Within r2SCAN+SOC, As5BGa2In2 [Cm, No. 8] is found to have an electron effective mass of 0.24 m₀.

Within vdW-DF, F3Sn [Fm-3m, No. 225] is found to have an electron effective mass of 0.50 m₀.

A 2D slab of S7SeSn2Zr2 [Pm, No. 6] (2-layer-thick film) was studied in rVV10 (remark: doubtful: the gap is so narrow that the bands may be inverted), where its electron effective mass equals 0.82 m₀.

Mg2N2Zn [C2/m, No. 12] was studied in PBEsol, where its electron effective mass equals 0.17 m₀.

MgGa2Se3Te [C2] was studied in SCAN, where its electron effective mass equals 0.22 m₀.

In2GaBNP3 [P1] was studied in TPSS (remark: doubtful: the gap is so narrow that the bands may be inverted), where its electron effective mass equals 0.15 m₀.

Within r2SCAN+rVV10, S3SeTe5Y6 [Cm, No. 8] (remark: doubtful) is found to have an electron effective mass of 0.60 m₀.

Within PBEsol+D3(BJ), Al4MgO8Zn [Amm2, No. 38] is found to have an electron effective mass of 0.38 m₀.

Within PBEsol, MgCdSSe [Cm] is found to have an electron effective mass of 0.16 m₀.

Within HISS, a 2D slab of Mo3S2Se3Te [Cm, No. 8] (2-layer-thick film) is found to have an electron effective mass of 0.43 m₀.

Within r²SCAN, KRbAl2As2O [P-1] is found to have an electron effective mass of 0.34 m₀.

K2MgSnS4 [I-42m] was studied in r²SCAN, where its electron effective mass equals 0.45 m₀.